Sodium on the indium site (Na_In) in ZB indium(III) phosphide (in the growth limit that most favours this defect) was studied in r2SCAN+rVV10 with HSE06 band edges (remark: further charges may be stable), where its formation energy with Fermi level in mid gap equals 2.43 eV. Te on Al's site in CuAlTe2 (space group I-42d) (in the growth that favours it most) was studied in r2SCAN+rVV10 with HSE06 band edges, where its formation energy with Fermi level in mid gap equals 1.45 eV. N on P's site in HgP2 (space group Pna21) (site 4a at 0.01 0.73 0.15, in the growth that favours it most) was studied in r2SCAN with HSE06 band edges (remark: further charges may be stable), where its formation energy with Fermi level in mid gap equals 1.87 eV. A vacant carbon site (Va_C) in 21R-silicon carbide (at (0, 0, 0.13) on Wyckoff site 3a, growth optimized to form this defect) was studied in r2SCAN with HSE06 band edges, where its formation energy with Fermi level in mid gap equals 3.19 eV. Selenium on the mercury site (Se_Hg) in cubic Hg₃Se₂Cl₂ (space group I2₁3) (in the growth limit that most favours this defect) was studied in r2SCAN+rVV10 with HSE06 band edges (remark: further charges may be stable), where its formation energy with Fermi level in mid gap equals 1.44 eV. Lithium on the cadmium site (Li_Cd) in monoclinic K₃Cd₂SbO₆ (space group C2/m) (in the growth limit that most favours this defect) was studied in r2SCAN with HSE06 band edges (remark: further charges may be stable), where its formation energy with Fermi level in mid gap equals 0.77 eV. Within r2SCAN+rVV10 with HSE06 band edges, Ni on Mg's site in MgBe2Te3 (space group Cc) (in the growth that favours it most) is found to have a formation energy with Fermi level in mid gap of 0.60 eV. Cl on O's site in Al2Ge2O7 (space group C2/c) (site 4e at 0 0.67 0.25, in the growth that favours it most) was studied in r2SCAN with HSE06 band edges, where its formation energy with Fermi level in mid gap equals 1.20 eV. Within r2SCAN+rVV10 with HSE06 band edges, cadmium on the mercury site (Cd_Hg) in tetragonal ordered Mg₀.₅Hg₀.₂₅Cd₀.₂₅Se (space group I4̄2m) (in the growth limit that most favours this defect) is found to have a formation energy with Fermi level in mid gap of -0.09 eV. Cl on S's site in orthorhombic GeS2 (space group Fdd2) (site 16b at 0.09 0.27 0.41, in the growth that favours it most) was studied in r2SCAN+rVV10 with HSE06 band edges, where its formation energy with Fermi level in mid gap equals 0.94 eV. Within r2SCAN with HSE06 band edges, a hydrogen interstitial defect (Hᵢ) in hexagonal yttrium indium oxide (space group P6₃cm) (in the growth limit that most favours this defect) is found to have a formation energy with Fermi level in mid gap of 0.05 eV. A hydrogen interstitial defect (Hᵢ) in double perovskite Ca₂ScSbO₆ (in the growth limit that most favours this defect) was studied in r2SCAN with HSE06 band edges, where its formation energy with Fermi level in mid gap equals 1.00 eV. Silicon on the aluminum site (Si_Al) in hexagonal La₃ZnAlS₇ (space group P6₃) (in the growth limit that most favours this defect) was studied in r2SCAN with HSE06 band edges, where its formation energy with Fermi level in mid gap equals -0.14 eV. Nitrogen on the tellurium site (N_Te) in orthorhombic AgAlTeSe (space group I2₁2₁2₁) (in the growth limit that most favours this defect) was studied in r2SCAN+rVV10 with HSE06 band edges, where its formation energy with Fermi level in mid gap equals 2.62 eV. Within r2SCAN with HSE06 band edges, interstitial Sb in AgSbF6 (space group Ia-3) (in the growth that favours it most) (remark: further charges may be stable) is found to have a formation energy with Fermi level in mid gap of 1.01 eV. Within r2SCAN with HSE06 band edges, selenium on the phosphorus site (Se_P) in tetragonal zinc tetraphosphide (ZnP₄) (space group P4₁2₁2) (Wyckoff site 8b, x = 0.01, y = 0.9, z = 0.13, growth conditions minimizing the defect formation energy) (remark: further charges may be stable) is found to have a formation energy with Fermi level in mid gap of 1.08 eV. Within r2SCAN with HSE06 band edges, calcium on the tellurium site (Ca_Te) in cubic Ba₂CaTeO₆ (space group Fm3̄m) (in the growth limit that most favours this defect) (remark: further charges may be stable) is found to have a formation energy with Fermi level in mid gap of 3.79 eV. Praseodymium on the mercury site (Pr_Hg) in beta-mercuric sulfide (in the growth limit that most favours this defect) was studied in r2SCAN+rVV10 with HSE06 band edges, where its formation energy with Fermi level in mid gap equals 0.61 eV. A hafnium self-interstitial (Hfᵢ) in triclinic Y₄Hf₃O₁₂ (space group P1̄) (in the growth limit that most favours this defect) was studied in r2SCAN with HSE06 band edges (remark: further charges may be stable), where its formation energy with Fermi level in mid gap equals -1.22 eV. Within r2SCAN with HSE06 band edges, a vacant oxygen site (Va_O) in triclinic Bi₇Ta₃O₁₈ (space group P1) (at (0.32, 0.47, 0.93) on Wyckoff site 1a, growth optimized to form this defect) (remark: further charges may be stable) is found to have a formation energy with Fermi level in mid gap of 0.21 eV. Barium on the cesium site (Ba_Cs) in rhombohedral Cs₂LiAl₃F₁₂ (space group R3̄m) (in the growth limit that most favours this defect) was studied in r2SCAN with HSE06 band edges, where its formation energy with Fermi level in mid gap equals -0.95 eV. Within r2SCAN with HSE06 band edges, fluorine on the oxygen site (F_O) in triclinic silver dimolybdate (Wyckoff 2i, x = 0.17, y = 0.05, z = 0.67, at equilibrium with the decomposition phases) (remark: further charges may be stable) is found to have a formation energy with Fermi level in mid gap of 0.39 eV. Within r2SCAN with HSE06 band edges, fluorine on the oxygen site (F_O) in monoclinic BaAl₂Ge₂O₈ (space group C2/c) (8f site at (0.05, 0.12, 0.99), most favorable growth conditions for the defect) is found to have a formation energy with Fermi level in mid gap of 0.85 eV. Within r2SCAN with HSE06 band edges, magnesium on the yttrium site (Mg_Y) in N-wollastonite (YSiO₂N) (space group C2/c) (4e site at (0, 0.01, 0.25), most favorable growth conditions for the defect) (remark: further charges may be stable; By its imaginary polar vibration the perfect crystal would distort at 0 K, and these numbers are for the undistorted form) is found to have a formation energy with Fermi level in mid gap of 1.47 eV.